Simulation summary

[DFT-r2SCAN] orthorhombic CsCdAl₂P₃ (Ama2): density = 3.82 g/cm³, energy above competing phases = 19 meV/atom, cohesive energy = 3.34 eV/atom
[DFT-r2SCAN] orthorhombic CsGdF₄ (Pnma) (remark: the magnetic order is undecided): largest atomic moment = 6.85 μB, magnetisation = 0.82 T, lead of parallel spins over the best other order = 0.0 meV per magnetic atom